Simulation summary

| crystal | space group | method | result |
|---|---|---|---|
| Hg3MgSe4 | P-4m2 | r2SCAN+rVV10 | mass per unit volume 6.93 g cm⁻³; E_coh 2.38 eV atom⁻¹ |
| TaRe | Fd-3m | PBE | ΔHf -0.2 eV atom⁻¹ |
| Al3O3N | R-3m | PBE | net magnetization 0.0 μB/atom |
| Al4Pd2Lu3 | P-62m | r2SCAN | ΔHf -0.7 eV atom⁻¹ |
| Cs2Se2 | Immm | r2SCAN+rVV10 | mass per unit volume 3.74 g cm⁻³; energy relative to competing phases 43 meV atom⁻¹; E_coh 2.88 eV atom⁻¹ |
| barium zirconium borate | C2/c | r2SCAN | ΔHf -3.1 eV atom⁻¹ |
| MgCdSiS4 | I-4 | r2SCAN | average volume per atom 24 A^3/atom |
| LiScZr2S6 | P-31m | HSE06 | calculated band gap 1.9 eV |
| Bi2PbF8 | C2/m | r2SCAN+rVV10 | calculated band gap 4.9 eV |
| LaYTi2O6 | P21/m | r2SCAN | mass per unit volume 5.79 g cm⁻³; energy relative to competing phases 30 meV atom⁻¹; E_coh 6.95 eV atom⁻¹ |
| BeBaSi2O6 | Cc | r2SCAN | mass per unit volume 2.79 g cm⁻³; energy relative to competing phases 116 meV atom⁻¹; E_coh 6.27 eV atom⁻¹ |
| indium(III) bromide | C2/m | PBE | average volume per atom 38 A^3/atom |